Crystal  Space group  Theory  Remark  Energy of mixing from SiO2 and GeO2 in the P6222 structure [meV/atom]
Si₂GeO₆  C222, no. 21  MS2  doubtful: it includes the strain energy of another functional's geometry  5.921